ZrMo2O8 [C2/c], holes
functional: HSE06 + spin-orbit coupling
thermopower at 300 K for a doping level of 1e+18 cm⁻³: 700 μV/K
thermopower at 300 K for a doping level of 1e+19 cm⁻³: 502 μV/K
thermopower at 300 K for a doping level of 1e+20 cm⁻³: 310 μV/K
thermopower at 300 K for a doping level of 1e+21 cm⁻³: 143 μV/K

ZnH2Se2O8 [P2_1/c, no. 14], free holes
functional: r²SCAN + spin-orbit coupling
remark: The holes are so heavy that they may hop rather than move in bands, which the calculation assumes
thermopower at 300 K for a doping level of 1e+18 cm⁻³: 762 μV/K
thermopower at 300 K for a doping level of 1e+19 cm⁻³: 564 μV/K
thermopower at 300 K for a doping level of 1e+20 cm⁻³: 367 μV/K
thermopower at 300 K for a doping level of 1e+21 cm⁻³: 178 μV/K

Pb3Zr2TiO9 [Cm]
functional: DFT-r2SCAN
remark: signs depend on the cell's orientation
piezoelectric matrix element e31 (stress-charge form): -2.26 C/m²
piezoelectric matrix element e32 (stress-charge form): -0.05 C/m²
piezoelectric matrix element e33 (stress-charge form): 5.30 C/m²
piezoelectric matrix element e35 (stress-charge form): 1.01 C/m²

MgMn5O7F [R3m, no. 160]
functional: r²SCAN+U and HSE06
remark: signs depend on the cell's orientation
piezo coefficient d15: -5.1 pC/N
piezo coefficient d22: -1.5 pC/N
piezo coefficient d31: 0.1 pC/N
piezo coefficient d33: -0.9 pC/N